Q: What does r2SCAN+rVV10 give for the etch reaction ZnF2(s) + iPrOH(g) → ZnF(OiPr)(g) + HF(g) of bulk crystalline ZnF₂ (P42/mnm)?
A: The energy of the overall reaction per atom removed is 3.11 eV.

Task: estimate the r2SCAN result for interstitial H near the interface of Al2O3 on As-terminated GaAs(001) (1.0 Å into the GaAs from interface 2, the lower As-terminated (001) face of GaAs against Al2O3, bonded to 1 As at charge +1, bonded to 1 As at charge -1) (remark: one site in one model; the same calculation in HSE06 missed its lab check).
Answer: effective correlation energy U_eff at charge state 0 -0.79 eV

Task: estimate the PBE0-D3(BJ)/SMD//B3LYP-D4 with no outer waters result for the aqueous conversion of [Ru(C6H5O7)(H2O)3]⁻ (octahedral, singlet, ligand bound by 1 alcohol OH and 2 carboxyl O, protonated at coordinated alcohol O) to [Ru(C6H5O7)(H2O)4]⁻ (octahedral, singlet, ligand bound by 1 alcohol OH and 1 carboxyl O, protonated at coordinated alcohol O) (balanced by liquid water; ligand, in any protonation state: citrate) (remark: not checked against measurements).
Answer: ΔG°(25 °C) 31.6 kJ/mol

Q: What does optB88-vdW//rev-vdW-DF2 give for the reaction Sc(N(CH3)2)3* → Sc(N(CH3)2)2* + N(CH3)2* on Al/Sc-terminated Al3Sc(111) precovered with 5.4 C2H5 per nm² (surface cell area 2.03 nm²) (remark: the same calculation in rev-vdW-DF2 missed its lab check on clean surfaces' barriers; the layer rearranges into a higher form than its reference, and a lower one may exist)?
A: The forward activation barrier from the adsorbed reactant is 1.86 eV and the transition-state energy relative to the gas-phase reactant is 0.66 eV.

Q: What does r2SCAN+rVV10//rev-vdW-DF2 give for AlH(CH₃)Cl/NiAl(100) (Al-terminated) (remark: the same calculation in rev-vdW-DF2 missed its lab check on binding energies)?
A: The Gibbs free energy change on adsorption (harmonic) at 200 °C and 10 Pa is -1.43 eV, the Gibbs free energy change on adsorption (harmonic) at 300 °C and 10 Pa is -1.16 eV and the Gibbs free energy change on adsorption (harmonic) at 400 °C and 10 Pa is -0.90 eV.

Q: What does PBEsol give for B at the Σ17 (410)[001] symmetric tilt grain boundary in fcc Cu (1.26 solute atoms per nm²) (remark: the same calculation in r2SCAN missed its lab check)?
A: The segregation energy at the most stable site, relative to the most stable site in bulk Cu (negative = bound) is -1.64 eV.

Task: estimate the RPBE at r2SCAN's lattice result for a Si-on-Sb substitution (SiSb) in zinc-blende gallium(III) antimonide (defect with full tetrahedral symmetry, q = -1).
Answer: average Si–Ga bond length (4 bonds of the defect Si, 64-site supercell, single k-point) 2.425 Å

Q: What does r2SCAN give for a Ni–In defect pair (Niᵢ–In_Si) in elemental silicon-I (lowest formation energy configuration for each q)?
A: The charge-state -1 relaxation volume, Fermi level pinned to the valence band edge is 14.5 Å³, the relaxation volume (charge state -1, electron reservoir at the CBM) is 17.4 Å³, the biaxial strain coefficient of the formation energy ((001) plane, tensile strain positive) in charge state -1, Fermi energy at the valence-band maximum is -111 meV/%, the strain derivative of the defect formation energy for uniaxial stress along [110] (tensile strain positive), charge state -1, E_F at the VBM, minimum over defect orientations is -58 meV/% and the max. dE_f/dε over orientations (uniaxial stress ∥ [110], tensile ε > 0, q = -1, E_F = E_VBM) is -47 meV/%.